{"compound": "Rb2MoOCl5", "space_group": "I4mm", "system": "ε_biax = +2% in the (110) plane", "method": "GGA-PBEsol", "largest spin moment on one atom [μB]": 0.806, "energy relative to the unstrained cell [meV/atom]": 1.028, "mean in-plane stress, positive in tension [GPa]": 0.356}